{"formula": "LiSi2P3", "sg": "Imm2, no. 44", "case": "under +2.25% shear between [001] and [100]", "xc": "rev-vdW-DF2", "calculated band gap [eV]": 0.32}
{"formula": "Ga2CO", "sg": "P-4m2", "xc": "HSE06", "calculated band gap [eV]": 1.77}
{"formula": "ErKS2", "sg": "R-3m, no. 166", "xc": "HSE06", "remark": "not the ground state", "calculated band gap [eV]": 3.22}
{"formula": "AuCsSe2O8", "sg": "P-1, no. 2", "xc": "PBE0", "calculated band gap [eV]": 4.43}